DFT results

With ωB97M-V//r²SCAN+rVV10 with a CCSD(T) cluster correction, we obtain for the etch step (*O)3Si(OH) + H2O(g) → (*O)2Si(OH)2 + *OH (H2O breaking the Si-O back bond) on amorphous SiO2 with an OH coverage of 4.1 nm⁻² (site with one Si atom initially bonded to four O atoms (1.59, 1.61, 1.64, 1.65 Å), 1.45 nm² surface cell) (remark: not checked against measurements; one patch of a glass that a learned potential made; one site of one small amorphous model; the surface is metastable, as it has a lower form) a ΔE_ads before reaction (negative if bound) of -0.66 eV and an energy change from the separated reactants to the product of -1.05 eV.